Simulation summary

- rhombohedral CuGeAsTe (R3m), Pd in an interstitial position: r2SCAN+rVV10 binding energy of a single interstitial Pd atom -0.30 eV, volume change on inserting one Pd atom 11.1 Å³, M_tot(host cell + one Pd atom) − M_tot(host cell) 0.00 μ_B
- orthorhombic Hg₂CdTe₂S (Cmc2₁), Pd in an interstitial position: r2SCAN+rVV10 binding energy of a single interstitial Pd atom -0.63 eV, volume change on inserting one Pd atom -2.7 Å³, M_tot(host cell + one Pd atom) − M_tot(host cell) 0.00 μ_B